Calculated properties

r2SCAN gives YHfSn (I4/mmm) a modulus of rigidity (G) of 45 GPa and a Young's modulus (Y) of 114 GPa.